Simulation summary

reaction Al(Me-amd)(CH3)* → Al(Me-amd)* + CH3* on Ru(10-15), Me-amd: N,N'-dimethylacetamidinate
functional: RPBE//rev-vdW-DF2
remark: the top lies below the separated reactants or products
activation barrier from the adsorbed reactant: -0.02 eV